DFT results

- Ruddlesden-Popper Sr2HfO4, (001) film at -2% biaxial strain, space group Pbca: DFT-PBEsol (remark: not checked against measurements) lowest Γ-point optical phonon frequency (28-atom cell, no LO-TO splitting) 57 cm⁻¹, highest Γ-point optical phonon frequency (28-atom cell, without LO-TO splitting) 821 cm⁻¹
- clean W(110) surface, C atom (bonded to H and 2 C, and to W of the surface; one of 2 alike) of intact adsorbed PhSH, coverage 0.88 per nm²: r2SCAN ΔSCF on r2SCAN+rVV10 geometries (remark: not checked against measurements; at best metastable, as a reacted form is lower) core-level C 1s binding-energy shift (relative to C bonded to H and 2 C in gaseous PhSH, 1.39 and 1.39 Å from its heavy neighbours, after adding the adsorbate-free surface's work function) -1.52 eV, initial-state part of the C 1s shift (relative to C bonded to H and 2 C in gaseous PhSH, 1.39 and 1.39 Å from its heavy neighbours, after adding the adsorbate-free surface's work function) 1.24 eV, final-state (screening) part of the C 1s shift (relative to C bonded to H and 2 C in gaseous PhSH, 1.39 and 1.39 Å from its heavy neighbours, after adding the adsorbate-free surface's work function) -2.76 eV
- a 5-layer stack of BN in Ab Bc Ab Ba Ab stacking, sites lettered from the bottom, anions in capitals: DFT (LDA) (remark: not checked against measurements) a (constrained to the monolayer lattice constant aML) 2.489 Å, electrostatic potential jump from the vacuum below to the vacuum above 0.3 mV, out-of-plane 2D polarization (positive upward) 0.003 pC/m
- W–S divacancy in freestanding monolayer 2H-WS2: DFT-HSE06 (remark: such sites, shapes and spins missed their lab check) net magnetic moment from spin at q = +1 1 Bohr magnetons, net magnetic moment from spin at q = 0 0.0 Bohr magnetons, net magnetic moment from spin at q = -1 1 Bohr magnetons, net magnetic moment from spin at q = -2 0.0 Bohr magnetons